Computed values

## brownmillerite In2Sr2O5 [Ima2, #46]
r²SCAN+rVV10 results
total magnetic moment per atom: 0.00 μB per atom

## CaPd2Au3 [P6/mmm]
DFT-r2SCAN results
total magnetic moment per atom: 0.00 μB per atom

## In4S3 [Pnnm, #58]
r²SCAN+rVV10 results
total magnetic moment per atom: 0.00 μB per atom

## FeCaSi2O6 [C2/c, #15]
r²SCAN+U+rVV10 results
total magnetic moment per atom: 0.00 μB per atom

## Ca2Al4Si5O18 [Cccm]
DFT-r2SCAN results
total magnetic moment per atom: 0.00 μB per atom

## Mg2NaKSi4O10F2 [C2/m, #12]
DFT-r2SCAN results
total magnetic moment per atom: 0.00 μB per atom

## In2MgSe2S2 [R-3m, #166]
r²SCAN+rVV10 results
total magnetic moment per atom: 0.00 μB per atom

## CoSrSi [P4/nmm, #129]
DFT-r2SCAN results
total magnetic moment per atom: 0.00 μB per atom

## Hf6CoN4 [Cmcm, #63]
DFT-r2SCAN results
total magnetic moment per atom: 0.00 μB per atom

## Li2CsBS3 [Pnma, #62]
DFT-r2SCAN results
total magnetic moment per atom: 0.00 μB per atom

## V6CdCu9K2O26 [Pm, #6]
r²SCAN+U results
remark: the magnetic order is undecided
total magnetic moment per atom: 0.02 μB per atom

## Ni2HoSi3 [I4/mmm, #139]
DFT-r2SCAN results
remark: 4f moments left out; the magnetic order is undecided
total magnetic moment per atom: 0.00 μB per atom